- the reaction acac* → CH3CCHC(CH3)O* + O* on Mo(110), acac: acetylacetonate: optB88-vdW//rev-vdW-DF2 (remark: the same calculation in rev-vdW-DF2 missed its lab check) activation barrier from the adsorbed reactant 0.42 eV